Simulation summary

Calculations on Cs2ZnSn in I4/m with r2SCAN yield a crystal density of 3.91 g/cm3, a signed distance to the hull of all other phases (positive above) of 55 meV/atom and an energy of cohesion of 1.73 eV per atom.

Calculations on the rubidium thallium fluoride RbTlF₂ in Fd-3m, No. 227 with r2SCAN yield a crystal density of 6.20 g/cm3, a signed distance to the hull of all other phases (positive above) of 29 meV/atom and an energy of cohesion of 3.49 eV per atom.

Calculations on Cs2UI4Br2 in I4/mmm with r²SCAN+rVV10 yield a crystal density of 5.02 g/cm3 and an energy of cohesion of 3.40 eV per atom.

Calculations on the iridium boride Ir₃B₂ in P6₃/mmc, No. 194 with r2SCAN yield a crystal density of 17.03 g/cm3, an energy of cohesion of 6.93 eV per atom and a DOS at E_F of 0.30 per eV per atom.